[DFT-r2SCAN] Cu on the Si site at the tetragonal WSi2(110)/Si-terminated 3C-SiC(111) coincidence interface, areal solute density 1/0.71 nm⁻², commensurate 4:9 surface cells, θ = 0.2°, ε(SiC) = -1.7%, -2.5% (remark: not checked against measurements; an idealized interface, with no sites tried inside the SiC): impurity segregation energy at the most favourable site with respect to a substitutional lattice site in bulk WSi2 (negative = exothermic) = 0.14 eV
[RPBE] Co replacing Si at the (211) twin in C11b-structured WSi2, area per solute atom of 0.85 nm² (remark: not checked against measurements; the solute relaxes over 1 Å off that site): impurity segregation energy at the most favourable site with respect to a substitutional lattice site in bulk WSi2 (negative = exothermic) = -2.18 eV
[DFT-r2SCAN] Co substituting for W at the coincidence interface of tetragonal WSi2(110) with Ti-terminated TiN(111), substituting for W 3.4 Å from the interface plane, one solute atom per 0.71 nm², matched at 4:9 surface cells, rotated by 0.2°, TiN strained by 1.2% and 0.4% (remark: not checked against measurements; an idealized interface, with no sites tried inside the TiN): impurity segregation energy with respect to a substitutional lattice site in bulk WSi2 (negative if bound) = -0.14 eV